Computed values

metal-insulator-metal stack of monoclinic (010) ZrO<sub>2</sub> with (001) TiN electrodes and an additional oxygen dose of 5.5 × 10¹⁴ atoms/cm², Ti atom (bonded to 1 O at 1.96 Å, 5 N at 2.02 to 2.35 Å and 1 F at 2.08 Å; bonded to the added F; in the electrode's outer plane) at F on O's site (2.0 Å into the monoclinic ZrO2(010) from the electrode's outer plane) in a stack
functional: LAK ΔSCF on r2SCAN geometries
remark: atoms' shifts narrowly missed their lab check; one small model of the interface
core-level Ti 2p3/2 binding energy (from the Fermi level, calibrated to one measured line): 456.09 eV
core-level Ti 2p binding-energy shift (relative to the mean line inside the electrode without the defect): 1.17 eV

OH-covered β-Ga<sub>2</sub>O<sub>3</sub>(010) (terminal hydroxyl density 5.8 nm⁻², bridging hydroxyl density 5.8 nm⁻²), Ti atom (in C6H18N3Ti; bonded to 3 N, and to 3 O of the surface) of the adsorbed product of the step O-H* + Ti(NMe2)4 → O-Ti(NMe2)3* + HNMe2, areal coverage of 0.73 per square nanometer
functional: PBEsol ΔSCF on r2SCAN+rVV10 geometries
remark: its lab check passed, but had no case like this; its calibration, in a metal, may not carry over; the product may have lower forms; less sure for a transition metal in a compound
core-level Ti 2p3/2 binding energy (from the vacuum level of the adsorbate-free surface, calibrated to one measured line): 461.25 eV

TiN(001)/amorphous Ta<sub>2</sub>O<sub>5</sub>/TiN(001) with an excess of 5.2 O atoms nm⁻², Ti atom (bonded to 1 O at 1.80 Å and 4 N at 1.98 to 2.28 Å; 2.3 Å from the defect's centre; in the electrode's outer plane) at an N vacancy (in the electrode's outer plane) in a stack
functional: PBEsol ΔSCF on r2SCAN geometries
remark: atoms' shifts narrowly missed their lab check; one small model of the interface
core-level Ti 2p3/2 binding energy (from the Fermi level, calibrated to one measured line): 456.10 eV
core-level Ti 2p binding-energy shift (relative to the mean line inside the electrode without the defect): 0.60 eV
initial-state part of the Ti 2p shift (relative to the mean line inside the electrode without the defect): 0.26 eV
final-state (screening) part of the Ti 2p shift (relative to the mean line inside the electrode without the defect): 0.34 eV

Mo(110) slab with a p(2×1) array of O adatoms in threefold-coordinated hollows (½ monolayer), Ti atom (bonded to 4 N, and to 2 O of the surface) of intact adsorbed Ti(NMe2)4, areal coverage of 0.89 per square nanometer
functional: PBEsol ΔSCF on r2SCAN+rVV10 geometries
remark: its lab check passed, but had no case like this; its calibration, in a metal, may not carry over; at best metastable, as a reacted form is lower; less sure for a transition metal in a compound
core-level Ti 2p3/2 binding energy (from the Fermi level, calibrated to one measured line): 455.35 eV

anatase TiO<sub>2</sub>(001) hydroxylated to 4.7 terminal OH groups/nm², Ti atom (in C3H8O2Ti; bonded to 2 O, and to 2 O of the surface) of the adsorbed product of the step (O)2Ti(OiPr)2* + H2O → (O)2Ti(OH)(OiPr)* + iPrOH (earlier: Ti(OiPr)4 binds at O-H and loses OiPr as iPrOH, then the grafted group loses OiPr as iPrOH to another O-H), areal coverage of 0.78 per square nanometer
functional: PBEsol ΔSCF on r2SCAN+rVV10 geometries
remark: its lab check passed, but had no case like this; the real surface's full reconstruction is left out; its calibration, in a metal, may not carry over; the product may have lower forms; less sure for a transition metal in a compound
core-level Ti 2p3/2 binding energy (from the vacuum level of the adsorbate-free surface, calibrated to one measured line): 462.41 eV

bare (0001)-oriented titanium surface, surface Ti atom (bonded to 2 H and 9 Ti, and to 2 C and Si of the adsorbate; 0.5 Å above the adsorbate-free surface's top heavy atom) beside reacted SiMe3Cl (split into C3H7Si (on Ti), 2 × H (on Ti) and Cl (on Ti)), areal coverage of 0.84 per square nanometer
functional: RPBE ΔSCF on r2SCAN+rVV10 geometries
remark: its lab check passed, but had no case like this; other products may be lower
core-level Ti 2p3/2 binding energy (from the Fermi level, calibrated to one measured line): 454.03 eV
core-level Ti 2p3/2 binding-energy shift (relative to the substrate's own line): 0.30 eV

clean, distorted cubic TaN(100) surface, Ti atom (bonded to 4 Cl, and to N and 2 Ta of the surface) of intact adsorbed TiCl4, areal coverage of 0.65 per square nanometer
functional: PBEsol ΔSCF on r2SCAN+rVV10 geometries
remark: its lab check passed, but had no case like this; the thin slab distorts; the surface is metastable, as it has a lower form; the slab is probably too thin, so it may be 0.4 eV off; its calibration, in a metal, may not carry over; less sure for a transition metal in a compound
core-level Ti 2p3/2 binding energy (from the Fermi level, calibrated to one measured line): 454.51 eV

AlN(10-10), with one OH on each top Al and one H on each top N, Ti atom (in C6H18N3Ti; bonded to 3 N, and to O of the surface) of the adsorbed product of the step O-H* + Ti(NMe2)4 → O-Ti(NMe2)3* + HNMe2, coverage 1.08 per nm²
functional: PBEsol ΔSCF on r2SCAN+rVV10 geometries
remark: its lab check passed, but had no case like this; the surface is metastable, as it has a lower form; its calibration, in a metal, may not carry over; the product may have lower forms; less sure for a transition metal in a compound
core-level Ti 2p3/2 binding energy (from the vacuum level of the adsorbate-free surface, calibrated to one measured line): 460.73 eV